compound & space group & case & method & HSE06 exfoliation energy per unit area with many-body dispersion (MBD-FI) [meV Å⁻²] \\
\hline
PbS & Cmcm & scheme: MBD-FI, parts: layers & HSE06+MBD-FI (on r²SCAN+rVV10's structures) & 22.0 \\